First-principles data

trigonal AsO$_6$SrV (P312), in the BaVAsO$_6$ lattice by vdW-DF => theoretical smallest direct gap 1.747 eV
orthorhombic Cu$_2$Se$_2$TeTi (Imm2) by HSE06 (remark: doubtful: it includes the strain energy of another functional's geometry) => energy of formation -0.58 eV per atom
MgAu2SiSe4 (I-42m) by r2SCAN => lowest optical phonon at the zone centre (negative if imaginary) -40.02 cm⁻¹
tetragonal potassium lithium scandium bromide (K$_2$LiScBr$_6$) (P4/mbm) by r2SCAN => hole mass (harmonic mean over directions) 1.084 m_e, median energy of the optical transitions 8.344 eV, energy relative to the I4/m order 49.72 meV/atom